Simulation summary

Calculations on the vacancy–H complex (Va<sub>O</sub>–H<sub>i</sub>) in romarchite (tin(II) oxide) (charge +1, Cs symmetry, nearly D2d) with HSE06 at r2SCAN's lattice (remark: the H fills the vacancy) yield a ⟨d(H–Sn)⟩ (defect H, 3 neighbors, 72-site cell, 1 k-point) of 2.322 angstrom.